First-principles data

At the CCSD(T)//ωB97X-D3(BJ) level, the gas-phase dissociation CoF2Cl → CoFCl + F (remark: not checked against measurements) shows a D_0 of 3.10 eV.
According to PBEsol on r2SCAN geometries, Ru on Ti's site in TiB2 [P6/mmm] (rich limits set by the pure elements or spontaneous vacancies, ignoring other compounds) (remark: not checked against measurements; may not be converged with the cell's size) has a Ru impurity formation energy in the Ti-rich limit, referenced to bulk Ru of 3.94 eV and a Ru impurity formation energy in the B-rich limit, referenced to bulk Ru of 0.55 eV.
At the r2SCAN on HSE06 geometries level, C on Si's site next to Sn on Si's site in α-quartz SiO2 [P3221] (charge +1, spin 1/2, about C1 symmetry, nucleus: Si with 4 O at 1.60 to 1.67 Å, 1.67 Å from the atom with the most spin) (remark: the isotropic part lacks core polarization) shows a Fermi-contact hyperfine coupling a for silicon-29 of 40.9 MHz and an axial spin-dipolar term b of the ²⁹Si A-tensor (A∥ = a_iso + 2b) of -0.79 MHz.
According to r2SCAN+rVV10, Lu- and Nb-codoped o-ZrO2 (Pca2₁), Lu at 6.25% and Nb at 6.25% of the cation sublattice (fully relaxed, single Zr28Lu2Nb2O64 SQS) has a Z*(Lu), mean of 3.94 e, a Z*(Zr), mean of 5.39 e, a Z*(Nb), mean of 6.26 e and a Z*(O), mean of -2.68 e.